When Au2GeSiP2 (P1) is calculated with derived from AFQMC on cohesion (with the RPA's size correction), the correlation contribution to the cohesive energy is 2.30 eV per atom.

We ran derived from AFQMC on cohesion (with the RPA's size correction) on chalcopyrite InGaAs2 and found that its correlation contribution to the cohesive energy is 1.61 eV per atom.